First-principles data

## Rh2Mn2N (I4/mmm)
PBE results
density: 9.21 g/cm³
energy above competing phases: 73 meV/atom
cohesive energy: 5.05 eV/atom
states at Fermi level: 0.95 per eV per atom

## Ta2CuTlS4 (R3m)
r²SCAN+rVV10 results
density: 8.28 g/cm³
cohesive energy: 5.41 eV/atom
states at Fermi level: 0.219 per eV per atom